Calculated properties

Crystal	Space group	System	Functional	Remark	Result
wurtzite GaN	P63mc	Be on Ga's site next to interstitial Be, charge +1, Cs symmetry, local vibrational mode: the highest of 10, shared by the defect's Be and Be	r²SCAN	-	isotopic shift in harmonic frequency on replacing ¹⁴N with ¹⁵N at a site 1.59 Å from the defect's Be -6.1 cm⁻¹
wurtzite ZnO	-	S_O-V_O, charge 0, Cs symmetry, local vibrational mode: the highest of 3, in a phonon gap	r²SCAN	its lab check passed, but had no case like this	isotopic shift of the harmonic frequency on replacing the defect's ³²S with ³⁴S -7.2 cm⁻¹